Calculated properties

| formula | space group | case | functional | remark | reciprocal of the direction-averaged inverse hole effective mass [mₑ] |
|---|---|---|---|---|---|
| ordered Sn0.75Ge0.25O2 | P2, no. 3 | +1% axial strain in the [010] direction | rSCAN | doubtful | 2.530 |
| strontium aluminum hafnium oxide (SrAl2HfO6) | R32, no. 155 | - | r2SCAN meta-GGA | doubtful | 1.929 |
| SSe2Zn3 | Cmc21, no. 36 | -4.5% biaxial (100) strain at constant perpendicular cell length | GLLB-SC | - | 0.377 |
| tin platinum sulfide (SnPtS4) | P3m1, no. 156 | - | r²SCAN+D3(BJ) | - | 1.306 |